Computed values

crystal, symmetry, theory, result
trigonal CsYMnCl₆, No. 149, DD-r²SCANH, largest on-site spin moment 4.644 μB
In5GaP3Sb3, P3m1, MACE-MPA-0 (machine-learned potential), atomic volume 30.2 Å³ per atom